Calculated properties

optB88-vdW gives Br4 Ge1 Pb1 (space group P2/m) (remark: doubtful: it includes the strain energy of another functional's geometry) a total-energy difference E − E_C2 of -0.500 meV atom⁻¹.